With PBEsol+D3(BJ), we obtain for the (10-11) surface plane of hcp Cu (7.9 Å thin film) (remark: doubtful: it includes the strain energy of another functional's geometry) a surface energy γ of 2.6 J/m^2. Measurements on Cu (Fm-3m) find a mean surface energy of 1.67 J/m². With WC, we obtain for a neutral vacancy on the hafnium sublattice (VHf) (site 2 of 2) in GeHf3O8 (P-4m2) (periodic cell with 24 atoms) a cell spin magnetic moment of 2 Bohr magnetons and a maximum local spin moment of 0.351 Bohr magnetons.